Simulation summary

RPBE predicts that Pd at the Σ5 (310)/[001] symmetric tilt GB in body-centred cubic Mo (areal solute density 1/0.78 nm⁻²) (remark: the same calculation in r2SCAN missed its lab check) has a segregation energy from a substitutional site in bulk Mo (negative if bound) (most stable site) of -0.77 eV.